{"compound": "Ru (0001), bare", "system": "bis(cyclopentadienyl)ruthenium adsorbed on a full inhibitor layer of ethanol (bound by EtOH → C2H5O* + ½ H2; 5.7 per nm²), in-plane cell area 1.57 nm²", "method": "r2SCAN+rVV10", "remark": "not checked against measurements", "molecular ΔE_ads (negative for binding) [eV]": -0.54}
{"compound": "bare a-Al₂O₃", "system": "tetrakis(dimethylamido)hafnium adsorbed on a full inhibitor layer of aniline (bound by aniline → C6H6N* + H*; 2.7 per nm²), less one molecule per cell,, in-plane cell area 1.11 nm²", "method": "rev-vdW-DF2//r2SCAN+rVV10", "remark": "not checked against measurements; one patch of a glass that a learned potential made", "molecular ΔE_ads (negative for binding) [eV]": -1.16}
{"compound": "bare Cu(100)", "system": "MoCl5 adsorbed, 1.01 nm² cell", "method": "RPBE//r2SCAN+rVV10", "remark": "not checked against measurements", "molecular ΔE_ads (negative for binding) [eV]": -1.52}
{"compound": "amorphous HfO₂ with 6.7 OH/nm²", "system": "(cyclopentadienyl)tris(dimethylamido)hafnium adsorbed on a full inhibitor layer of 1-octanethiol (bound by OctSH + OH* → C8H17S* + H2O; 4.2 per nm²), in-plane cell area 1.19 nm²", "method": "rev-vdW-DF2//r2SCAN+rVV10", "remark": "not checked against measurements; one patch of a glass that a learned potential made", "molecular ΔE_ads (negative for binding) [eV]": -0.64}
{"compound": "TiN(111), with a full layer of O in the places of the next N, and H on one O in three", "system": "(1,3-cyclohexadiene)(p-cymene)ruthenium adsorbed, 0.93 nm² cell", "method": "rev-vdW-DF2//r2SCAN+rVV10", "remark": "not checked against measurements; crowded by its periodic images", "molecular ΔE_ads (negative for binding) [eV]": -1.18}
{"compound": "Cu2O(100) with 5.6 bridging OH per nm² (a model of copper's native oxide), carrying the product of CoCp(CO)2 → C7H4CoO2* + H* (by C-H scission)", "system": "H2 adsorbed, in-plane cell area 1.43 nm²", "method": "optB88-vdW//r2SCAN+rVV10", "remark": "not checked against measurements; the precursor's own reaction is doubtful", "molecular ΔE_ads (negative for binding) [eV]": -0.12}
{"compound": "Si₀.₅Ge₀.₅(100) with Si-OH and Ge-H on every dimer, zigzagging between the two sides of the row", "system": "MoCl5 adsorbed on a full inhibitor layer of (dimethylamino)trimethylsilane (bound by SiMe3(NMe2) + H* → SiC3H9* + C2H7N; 3.3 per nm²), less one molecule per cell,, in-plane cell area 1.22 nm²", "method": "r2SCAN+rVV10", "remark": "not checked against measurements; an electron may have moved between the precursor and the surface; one random arrangement of the alloy", "molecular ΔE_ads (negative for binding) [eV]": -1.12}
{"compound": "dried amorphous SiO₂ with 1.4 × 10¹⁴ free OH/cm² and strained, exposed surface Si", "system": "(1-ethyl-1,4-cyclohexadiene)(ethylbenzene)ruthenium adsorbed, in-plane cell area 1.45 nm²", "method": "rev-vdW-DF2//r2SCAN+rVV10", "remark": "not checked against measurements; a lower, reacted state exists; one patch of a glass that a learned potential made; the slab has a lower form", "molecular ΔE_ads (negative for binding) [eV]": -0.87}
{"compound": "amorphous Ta₂O₅ with 4.7 OH/nm², functionalized by O-H* + MoOF₄ → O-MoOF₃* + HF", "system": "H2 adsorbed, in-plane cell area 1.27 nm²", "method": "r2SCAN+rVV10", "remark": "not checked against measurements; one patch of a glass that a learned potential made; the precursor's own reaction is doubtful; the slab has a lower form", "molecular ΔE_ads (negative for binding) [eV]": -0.06}
{"compound": "amorphous MoO3 with 4.1 OH per nm² (a model of molybdenum's native oxide), carrying the product of O-H* + Ru(acac)2(CO)2 → O-Ru(acac)(CO)2* + Hacac", "system": "H2 adsorbed, in-plane cell area 1.46 nm²", "method": "HSE06-D3(BJ)//r2SCAN+rVV10", "remark": "not checked against measurements; one patch of a glass that a learned potential made; the precursor's own reaction is doubtful", "molecular ΔE_ads (negative for binding) [eV]": -0.06}
{"compound": "AlN(0001), with NH2 on three in four of the top Al atoms and NH3 on the rest, carrying the product of Ru(chd)(CO)3 → Ru(chd)(CO)2* + CO", "system": "H2 adsorbed, in-plane cell area 1.00 nm²", "method": "rev-vdW-DF2//r2SCAN+rVV10", "remark": "not checked against measurements; the polar slab has an unscreened field", "molecular ΔE_ads (negative for binding) [eV]": -0.34}
{"compound": "β-Si3N4(0001) with 6.0 OH and 6.0 NH per nm²", "system": "MoCl5 adsorbed on a full inhibitor layer of bis(dimethylamino)dimethylsilane (bound by SiMe2(NMe2)2 + H* → SiC4H12N* + C2H7N; 2.0 per nm²), 1.50 nm² cell", "method": "optB88-vdW//r2SCAN+rVV10", "remark": "not checked against measurements; the slab has a lower form", "molecular ΔE_ads (negative for binding) [eV]": -0.79}